Computed values

[HSE06 on r2SCAN geometries] Sn-doped GaAs (F-43m, 8.1×10²⁰ cm⁻³, 3.7% of Ga sites substituted), periodic array of neutral dopants, at the undoped r2SCAN lattice, no spin-orbit coupling (remark: not checked against measurements): number of conduction electrons per impurity atom = 1, calculated host bandgap before doping = 1.318 eV
[transition-state theory on rev-vdW-DF2//r2SCAN+rVV10] pristine Mo(110), reaction Hf(NMe2)4 → C8H23HfN4* + H* (by C-H scission; Hf(NMe2)4 = tetrakis(dimethylamido)hafnium) at a full inhibitor layer of (dimethylamino)trimethylsilane (bound by SiMe3(NMe2) → SiC5H14N* + ½ H2; 2.0 per nm²), less one molecule per cell,, 1.54 nm² cell, gas at 10 Pa (remark: not checked against measurements; its electronic state is in doubt; with estimated vibrations): activation energy of the reaction from the adsorbed state, from the local Arrhenius slope at 250 °C = 0.29 eV, common logarithm of the forward reaction rate coefficient (per second, from the adsorbed state) at 250 °C = 10.3, base-10 logarithm of the reverse rate coefficient in s⁻¹ at 250 °C = 6.6, lg of the reactive collision probability at the surface at 250 °C = 0.0